Simulation summary

## decomposition of *SiCl2N(CH3)2 to *N(CH3)2 and *SiCl2 over CoSi2(110)
non-spin-polarized r²SCAN+rVV10//rev-vdW-DF2 in VASP results
remark: the same calculation in rev-vdW-DF2 missed its lab check; these minima needn't be the lowest
forward reaction barrier relative to the local minimum directly before the TS: 0.352 eV
Ea,rev from the local minimum directly following the TS: 0.832 eV

## SiI2OH* → SiIOH* + I* step on a Mo5Si3(110) slab
non-spin-polarized r²SCAN+rVV10//rev-vdW-DF2 in VASP results
remark: the same calculation in rev-vdW-DF2 missed its lab check; these minima needn't be the lowest
forward reaction barrier relative to the local minimum directly before the TS: 0.335 eV
Ea,rev from the local minimum directly following the TS: 0.710 eV